PtIn₆Ge₂O₉ (Fm3̄m, #225)
functional: hybrid DFT (HSE06)
electronic permittivity: 5.99
refractive index: 2.45
birefringence: 0.000
reflectance below the gap: 0.176
electronic polarisability: 38.4 Å³ per formula unit

TlYSe₂ (R3̄m, #166)
functional: r2SCAN+rVV10
rms displacement along one axis at 298 K (Tl): 0.148 Å
rms displacement along one axis at 298 K (Y): 0.094 Å
rms displacement along one axis at 298 K (Se): 0.098 Å